Simulation summary

Compound & Space group & Case & Theory & Theoretical E$_{gap}$ [eV] \\
\hline
Ge$_{3}$Si(11-20) slab & R3m & slab thickness 4.0 Å, H-passivated & DFT (r2SCAN) & 2.37 \\